| Crystal | Symmetry | Method | Result |
|---|---|---|---|
| tetragonal Mn2KFr2F7 | I4/mmm, #139 | hybrid DFT (HSE06) | highest Mn on-site moment magnitude within atom-centered spheres 4.22 Bohr magnetons |
| orthorhombic AlZn2Ni | Pmmn, #59 | DFT (r2SCAN) | mean imaginary part of the interband dielectric function from 800 to 2500 nm 18 |
| monoclinic Nb3Cs2F9 | C2/m, #12 | DFT (r2SCAN) | magnetization M 0.00 μB per atom |
| C8H11N4NaO8 | P-1 | r2SCAN+rVV10 | average volume per atom 9.0 Å³/atom |
| Mg2PdAu5 | Pbam | DFT (r2SCAN) | V_zz at the Mg nucleus -0.08 ×10²¹ V/m²; magnesium electric field gradient (EFG) asymmetry parameter 0.96; magnitude of C_Q(Mg) 0.395 MHz; highest zero-field quadrupole resonance frequency of the Mg nuclei 0.105 MHz; V_zz at the Pd nucleus -4.35 ×10²¹ V/m²; palladium electric field gradient (EFG) asymmetry parameter 0.06 |
| orthorhombic TcLa3O7 | Cmcm, #63 | DFT (r2SCAN) | d_NN(Tc–O) 1.95 Å; d_NN(La–O) 2.32 Å |
| CsY5S8 | C2/m | r2SCAN+rVV10 | energy spacing of the two uppermost valence bands 0.00 eV |
| Sr2Au4GaSi3 | P-4m2 | DFT (r2SCAN) | d_NN(Au–Si) 2.49 Å; d_NN(Au–Ga) 2.60 Å; d_NN(Sr–Si) 3.35 Å |